- D03 TbMg3: r2SCAN absorptive part of the interband relative permittivity at 3 eV 15, absorptive part of the interband relative permittivity at 5 eV 4.1
- Sc6NiPd5 [Immm]: r2SCAN wavelength at the reflectance minimum 430 nm, dip reflectivity R_dip 24 %
- YCoIrSi2 [I-4m2]: r2SCAN nearest-neighbour bond length d(Co–Si) 2.34 Å, nearest-neighbour bond length d(Ir–Si) 2.34 Å, nearest-neighbour bond length d(Y–Si) 3.06 Å
- CaPt2In3 [Pn-3m]: r2SCAN volume 23.2 Å³ per atom